r²SCAN+rVV10 gives orthorhombic Sn$_{9}$Si$_{3}$O$_{16}$ (space group C222) an electron effective mass of 0.49 mₑ.
DFT (PBE) gives LaCuNCl (space group R3m) (remark: doubtful) an electron effective mass of 0.82 mₑ.
r²SCAN+rVV10 gives InAlO3 (space group R3m) (-3% biaxial strain in the (11-20) plane) an electron effective mass of 0.29 mₑ.
DFT (PBEsol) gives trigonal GaAlBP$_{3}$ (space group P3m1) an electron effective mass of 0.40 mₑ.
DFT (PBEsol) gives triclinic AgCd$_{2}$AlTe$_{4}$ (space group P1) (remark: doubtful: the gap is so narrow that the bands may be inverted) an electron effective mass of 0.06 mₑ.
DFT (PBE) predicts that tetragonal CsBrF (space group I4/mmm) (ε$_{biax}$ = -0.75% in the (001) plane) has an electron effective mass of 1.46 mₑ.
DFT (PBEsol) gives trigonal Ga$_{2}$AlP$_{2}$As (space group P3m1) an electron effective mass of 0.36 mₑ.
r²SCAN+D3(BJ) gives WMoS2Se2 (space group Cm) (-1.5% biaxial strain in the (100) plane) (remark: doubtful) an electron effective mass of 0.58 mₑ.